Computed values

Compound; Symmetry; Functional; Result
Bi4SOSe2Cl4; Cm; r²SCAN+D3(BJ); "directional harmonic mean hole mass ⟨1/mh*⟩⁻¹ 1.147 m_e; highest phonon frequency at q = 0 for the cell used in the calculation 466.1 cm^-1"
KInCl2; R-3m; PBEsol; "directional harmonic mean hole mass ⟨1/mh*⟩⁻¹ 2.578 m_e; elastic constant C11 7.95 GPa; elastic constant C12 4.67 GPa; elastic constant C13 9.57 GPa; elastic constant C33 44.54 GPa"